Computed values

We ran r²SCAN+rVV10 on the manganese platinum sulfide Mn₃PtS₈ [R3̄m, rhombohedral] (temperature: 600 K) and found that its median mean free path Λ of thermal energy carriers is 63 nm, its thermal-conductivity-weighted median phonon group velocity is 2.8 km/s and its median heat-carrier lifetime is 17 ps.
We ran r2SCAN meta-GGA on calcite-type ZnCO₃ (temperature: 600 K) and found that its median mean free path Λ of thermal energy carriers is 5.1 nm, its thermal-conductivity-weighted median phonon group velocity is 3.2 km/s and its median heat-carrier lifetime is 1.4 ps.
We ran r2SCAN meta-GGA on the lanthanum magnesium ruthenium oxide La₂MgRuO₆ [R3̄, rhombohedral] (temperature: 300 K) and found that its median mean free path Λ of thermal energy carriers is 8.7 nm, its thermal-conductivity-weighted median phonon group velocity is 2.6 km/s and its median heat-carrier lifetime is 3.9 ps.
When Sr₃Si₂B₆O₁₆ [P1̄, triclinic] (temperature: 300 K) is calculated with r2SCAN meta-GGA, the median mean free path Λ of thermal energy carriers is 32 nm, the thermal-conductivity-weighted median phonon group velocity is 3.4 km/s and the median heat-carrier lifetime is 8.7 ps.
We ran r2SCAN meta-GGA on Ba2Si3O8 [P21] (at 300 K) and found that its median mean free path Λ of thermal energy carriers is 15 nm, its thermal-conductivity-weighted median phonon group velocity is 2.4 km/s and its median heat-carrier lifetime is 5.4 ps.
When the nickel manganese chromium oxide NiMnCr₂O₆ [R3, rhombohedral] (temperature: 600 K) is calculated with r²SCAN+U, the median mean free path Λ of thermal energy carriers is 41 nm, the thermal-conductivity-weighted median phonon group velocity is 4.4 km/s and the median heat-carrier lifetime is 8.1 ps.
We ran r²SCAN+U on Zn₂MnP₂O₈ [P2₁/c, monoclinic] (temperature: 300 K) and found that its median mean free path Λ of thermal energy carriers is 10 nm, its thermal-conductivity-weighted median phonon group velocity is 2.4 km/s and its median heat-carrier lifetime is 4.1 ps.
When ZnBeSi₂As₄ [I4̄, tetragonal] (temperature: 600 K) is calculated with r2SCAN meta-GGA, the median mean free path Λ of thermal energy carriers is 190 nm, the thermal-conductivity-weighted median phonon group velocity is 3.0 km/s and the median heat-carrier lifetime is 62 ps.
When RbCuMnTe2 [I-4m2] (at 300 K) is calculated with r²SCAN+rVV10, the median mean free path Λ of thermal energy carriers is 14 nm, the thermal-conductivity-weighted median phonon group velocity is 1.5 km/s and the median heat-carrier lifetime is 8.6 ps.
We ran r2SCAN meta-GGA on the titanium platinum antimonide Ti₃Pt₄Sb₄ [I4̄2m, tetragonal] (temperature: 600 K) and found that its median mean free path Λ of thermal energy carriers is 66 nm, its thermal-conductivity-weighted median phonon group velocity is 2.2 km/s and its median heat-carrier lifetime is 26 ps.
We ran r2SCAN meta-GGA on AlBa₃HO₄ [Pnma, orthorhombic] (temperature: 300 K) and found that its median mean free path Λ of thermal energy carriers is 27 nm, its thermal-conductivity-weighted median phonon group velocity is 2.4 km/s and its median heat-carrier lifetime is 9.1 ps.
When the strontium calcium zinc arsenide SrCaZnAs₂ [Cmc2₁, orthorhombic] (temperature: 600 K) is calculated with r²SCAN+rVV10, the median mean free path Λ of thermal energy carriers is 9.8 nm, the thermal-conductivity-weighted median phonon group velocity is 2.2 km/s and the median heat-carrier lifetime is 4.0 ps.
We ran r2SCAN meta-GGA on ZrSrGe₂O₇ [C2, monoclinic] (temperature: 300 K) and found that its median mean free path Λ of thermal energy carriers is 6.5 nm, its thermal-conductivity-weighted median phonon group velocity is 2.6 km/s and its median heat-carrier lifetime is 2.5 ps.
When BaSiO₃ [C2/c, monoclinic] (temperature: 300 K) is calculated with r2SCAN meta-GGA, the median mean free path Λ of thermal energy carriers is 43 nm, the thermal-conductivity-weighted median phonon group velocity is 2.6 km/s and the median heat-carrier lifetime is 12 ps.
We ran r²SCAN+U on YCr(BO3)2 [R-3] (at 300 K) and found that its median mean free path Λ of thermal energy carriers is 62 nm, its thermal-conductivity-weighted median phonon group velocity is 4.3 km/s and its median heat-carrier lifetime is 13 ps.
When antifluorite Na₂Se (temperature: 300 K) is calculated with r²SCAN+rVV10, the median mean free path Λ of thermal energy carriers is 14 nm, the thermal-conductivity-weighted median phonon group velocity is 2.2 km/s and the median heat-carrier lifetime is 6.3 ps.
When the calcium tin sulfide Ca₅SnS₆ [C2/m, monoclinic] (temperature: 300 K) is calculated with r2SCAN meta-GGA, the median mean free path Λ of thermal energy carriers is 15 nm, the thermal-conductivity-weighted median phonon group velocity is 2.8 km/s and the median heat-carrier lifetime is 5.3 ps.
We ran r2SCAN meta-GGA on the lithium radium yttrium sulfide LiRaYS₃ [Cmcm, orthorhombic] (temperature: 600 K) and found that its median mean free path Λ of thermal energy carriers is 6.7 nm, its thermal-conductivity-weighted median phonon group velocity is 2.3 km/s and its median heat-carrier lifetime is 4.8 ps.
We ran r²SCAN+rVV10 on the mercury cadmium telluride HgCdTe₂ [I4̄2d, tetragonal] (temperature: 300 K) and found that its median mean free path Λ of thermal energy carriers is 10 nm, its thermal-conductivity-weighted median phonon group velocity is 1.4 km/s and its median heat-carrier lifetime is 11 ps.
We ran r²SCAN+U on LiFeCr4O8 [F-43m] (at 600 K) and found that its median mean free path Λ of thermal energy carriers is 79 nm, its thermal-conductivity-weighted median phonon group velocity is 4.0 km/s and its median heat-carrier lifetime is 16 ps.
We ran r2SCAN meta-GGA on MgZnS2 [P3m1] (at 600 K) and found that its median mean free path Λ of thermal energy carriers is 53 nm, its thermal-conductivity-weighted median phonon group velocity is 2.7 km/s and its median heat-carrier lifetime is 17 ps.
When SnB₂O₃F₂ [P31m, trigonal] (temperature: 600 K) is calculated with r²SCAN+rVV10, the median mean free path Λ of thermal energy carriers is 13 nm, the thermal-conductivity-weighted median phonon group velocity is 3.0 km/s and the median heat-carrier lifetime is 4.1 ps.
We ran r²SCAN+U on CoNi₂TeO₆ [R3, rhombohedral] (temperature: 600 K) and found that its median mean free path Λ of thermal energy carriers is 26 nm, its thermal-conductivity-weighted median phonon group velocity is 3.4 km/s and its median heat-carrier lifetime is 6.5 ps.
We ran r²SCAN+rVV10 on the cadmium zinc tin antimonide CdZnSn₂Sb₄ [I4̄, tetragonal] (temperature: 300 K) and found that its median mean free path Λ of thermal energy carriers is 190 nm, its thermal-conductivity-weighted median phonon group velocity is 1.8 km/s and its median heat-carrier lifetime is 98 ps.